First-principles data

gas-phase reaction Ir(thd)(cod) → Ir(thd) + cod, cod: 1,5-cyclooctadiene, thd: 2,2,6,6-tetramethyl-3,5-heptanedionato; a collision-limit estimate on r²SCAN-D4//PBE0-D3(BJ) (remark: not checked against measurements); upper-bound log10 k(p→∞) at 200 °C, with k in s⁻¹ -33.7; upper-bound log10 k(p→∞) at 300 °C, with k in s⁻¹ -24.1; upper-bound log10 k(p→∞) at 400 °C, with k in s⁻¹ -17.4